First-principles data

formula; space group; theory; density of states within about 0.2 eV of the Fermi level [states/eV per atom]
BAl3Sb4; Pmm2; PBEsol; 0.328